Simulation summary

La2NiP2 (P63/mmc, No. 194) by DFT-r2SCAN -> D(EF) 0.27 per eV per atom
Y3CuGe3 (C2/m, No. 12) by DFT-r2SCAN -> D(EF) 0.34 per eV per atom
SrPt2InSn (P21/m, No. 11) by DFT-r2SCAN -> D(EF) 0.40 per eV per atom
Ca3Cu2Sn3 (C2/m) by DFT-r2SCAN -> D(EF) 0.32 per eV per atom
Ir3Sn7 (Im-3m, No. 229) by DFT-r2SCAN -> D(EF) 0.090 per eV per atom
Sc5Cu4In (P4/mmm) by DFT-r2SCAN -> D(EF) 0.66 per eV per atom
LaRhPtGe2 (P4/nmm, No. 129) by DFT-r2SCAN -> D(EF) 0.39 per eV per atom
Y2Pt3AuGe4 (P-4m2, No. 115) by DFT-r2SCAN -> D(EF) 0.43 per eV per atom
CaAg4Si2 (Cmmm, No. 65) by DFT-r2SCAN -> D(EF) 0.31 per eV per atom
CaSc2Zn9 (R-3m, No. 166) by DFT-r2SCAN -> D(EF) 0.51 per eV per atom
LaIrIn4 (Pmma, No. 51) by DFT-r2SCAN -> D(EF) 0.26 per eV per atom
Fe2Co (P-3m1) by DFT-r2SCAN -> D(EF) 0.39 per eV per atom